First-principles data

We ran DFT (PBEsol) on ZnSbAs$_2$ (space group Cm) and found that its average of the 5 shortest interatomic distances from the Zn site is 2.559 Å.